First-principles data

r2SCAN gives orthorhombic LaNb2O6 (Pmma) a volumetric mass density of 5.60 g/cc, a formation energy with respect to competing phases of 28 meV/atom, an atomization energy per atom of 6.93 eV per atom and a D(EF) of 0.32 per eV per atom.
optB86b-vdW predicts that half-Heusler ScPdSb has a volumetric mass density of 7.15 g/cc and a formation energy with respect to competing phases of -155 meV/atom.
PBEsol gives tetragonal KCu4Te2S (P4/mmm) a volumetric mass density of 5.92 g/cc, a formation energy with respect to competing phases of 80 meV/atom and a D(EF) of 0.35 per eV per atom.
r2SCAN+rVV10 predicts that monoclinic CuAu3Ga3AlTe8 (P2) has a volumetric mass density of 6.96 g/cc, a formation energy with respect to competing phases of 44 meV/atom and an atomization energy per atom of 3.28 eV per atom.
r2SCAN+rVV10 gives monoclinic Ga4As4H4ICl3 (Pm) a volumetric mass density of 3.80 g/cc, a formation energy with respect to competing phases of 29 meV/atom and an atomization energy per atom of 2.95 eV per atom.
r2SCAN+rVV10 predicts that orthorhombic Tb3HfS6 (Pnnm) has a volumetric mass density of 6.80 g/cc, a formation energy with respect to competing phases of 4 meV/atom and a D(EF) of 0.20 per eV per atom.
r2SCAN predicts that monoclinic CuRuSe4 (P21/c) has a volumetric mass density of 7.18 g/cc, a formation energy with respect to competing phases of 10 meV/atom, an atomization energy per atom of 3.71 eV per atom and a D(EF) of 0.48 per eV per atom.
r2SCAN+rVV10 predicts that triclinic HgGaSi5As3 (P1) has a volumetric mass density of 4.82 g/cc and an atomization energy per atom of 3.72 eV per atom.
r2SCAN predicts that tetragonal Ba4Ga5AlO12Te (I-4) has a volumetric mass density of 4.38 g/cc, a formation energy with respect to competing phases of 22 meV/atom and an atomization energy per atom of 5.24 eV per atom.
PBEsol predicts that tetragonal Mg2Rh2B (I4/mmm) has a volumetric mass density of 6.37 g/cc and a D(EF) of 0.17 per eV per atom.
r2SCAN+rVV10 gives Mg3Te2Br2 (P-3m1) a volumetric mass density of 3.75 g/cc, a formation energy with respect to competing phases of 276 meV/atom, an atomization energy per atom of 2.96 eV per atom and a D(EF) of 0.07 per eV per atom.
r2SCAN predicts that monoclinic Rb5AlO4 (P21/c) has a volumetric mass density of 3.94 g/cc, a formation energy with respect to competing phases of 5 meV/atom and an atomization energy per atom of 3.66 eV per atom.
r2SCAN+rVV10 gives hexagonal trifluorosulfonium tetrafluoroborate ((SF3)(BF4)) (P63mc) a volumetric mass density of 2.11 g/cc, a formation energy with respect to competing phases of 20 meV/atom and an atomization energy per atom of 4.10 eV per atom.
r2SCAN+rVV10 predicts that triclinic NbSI2 (P1) has a volumetric mass density of 5.07 g/cc, a formation energy with respect to competing phases of 132 meV/atom and an atomization energy per atom of 3.91 eV per atom.
r2SCAN+rVV10 gives orthorhombic InSbSe3 (Pnma) a volumetric mass density of 5.80 g/cc, a formation energy with respect to competing phases of -10 meV/atom and an atomization energy per atom of 3.20 eV per atom. Experimentally, InSbSe3 (α, orthorhombic) has a density of 6.16 g/cm³.
r2SCAN gives BS (R-3) a volumetric mass density of 2.47 g/cc, a formation energy with respect to competing phases of 67 meV/atom and an atomization energy per atom of 4.96 eV per atom.